With r²SCAN on HSE06 geometries, we obtain for a vacancy of In in bixbyite In2O3 in Ia-3 (charge 0, spin 1/2, on the In site with 6 O at a mean 2.19 Å, about C2 symmetry, nucleus: In with 6 O at 2.13 to 2.47 Å, 2.47 Å from the atom with the most spin, mean of 2 alike) (remark: the isotropic part lacks core polarization) an isotropic part of the ¹¹⁵In hyperfine interaction of -37.7 MHz and a ¹¹⁵In dipolar hyperfine coupling T (A∥ = A_iso + 2T) of 0.49 MHz.